Within DFT-LDA, monoclinic Cd3Zn2STe4 (space group Cm, No. 8) (external pressure of 2 GPa) is found to have a hole conductivity effective mass (directional harmonic mean) of 0.155 m_e.
Within DFT-LDA, tetragonal Tl2CdGeO4 (space group I-4, No. 82) is found to have a hole conductivity effective mass (directional harmonic mean) of 1.245 m_e.
Within r2SCAN meta-GGA, monoclinic KAgCdS2 (space group P2/c, No. 13) is found to have a hole conductivity effective mass (directional harmonic mean) of 1.038 m_e.
Within rVV10, ScAl3S4F4 (space group P3m1) (remark: doubtful) is found to have a hole conductivity effective mass (directional harmonic mean) of 2.758 m_e.
Within LDA (VWN), hexagonal NaRbLa2O4 (space group P-6m2, No. 187) (remark: doubtful) is found to have a hole conductivity effective mass (directional harmonic mean) of 1.709 m_e.
Within r2SCAN meta-GGA, monoclinic PbCd3S4 (space group Cc, No. 9) is found to have a hole conductivity effective mass (directional harmonic mean) of 0.960 m_e and an energy relative to the ordered Pm structure of -9.785 meV per atom.
monoclinic Pd2TeSeO6 (space group Cm, No. 8) was studied in rVV10 (remark: doubtful), where its hole conductivity effective mass (directional harmonic mean) equals 2.352 m_e.
Within r2SCAN meta-GGA, Ge2TeS3 (space group C2) (+0.5% uniaxial strain along [010]) (remark: doubtful) is found to have a hole conductivity effective mass (directional harmonic mean) of 1.412 m_e.
tetragonal CsAuBr3 perovskite (space group I4/mmm, No. 139) (biaxially strained by -0.8% in the (001) plane) was studied in revTPSS, where its hole conductivity effective mass (directional harmonic mean) equals 0.166 m_e, its strain energy equals 0.599 meV per atom and its direction-averaged in-plane stress σip (positive for tension) equals -0.319 GPa.
Within r2SCAN meta-GGA, orthorhombic PbAg2SnS4 (space group I222, No. 23) is found to have a hole conductivity effective mass (directional harmonic mean) of 0.418 m_e.
monoclinic C10H2I2O2S2 (space group P2_1/c, No. 14) (external pressure of 6 GPa) was studied in rVV10, where its hole conductivity effective mass (directional harmonic mean) equals 0.940 m_e.
Within SCAN+rVV10, trigonal AgGaS2 (space group P3m1, No. 156) (ε = +3% along [11-20], all other strain components zero) is found to have a hole conductivity effective mass (directional harmonic mean) of 0.565 m_e, a strain energy of 4.063 meV per atom and a tension-positive uniaxial stress of 2.317 GPa.